Computed values

r2SCAN run on rhombohedral manganese rhodium germanide MnRh₄Ge₂(011̄5) slab (R3̄m) finished: electron work function = 4.62 eV